First-principles data

Task: estimate the PBEsol result for RhCu in P-6m2.
Answer: N(E) within ~0.4 eV of EF 1.267 states/eV per atom, spin polarization around the Fermi energy -4.80 % and largest atomic spin magnetic moment 0.112 μ_B